First-principles data

AlMe3 adsorbed on bare bixbyite Y2O3(111) (undissociated, 0.52 molecules/nm²) was studied in r2SCAN+rVV10, where its shortest interfacial C-Y bond, adsorbate C to substrate Y equals 2.74 Å, its shortest interfacial Al-O bond, adsorbate Al to substrate O equals 1.80 Å, its largest change in Al–C bond distance upon adsorption equals 0.096 Å and its largest change in C–H bond distance upon adsorption equals 0.013 Å.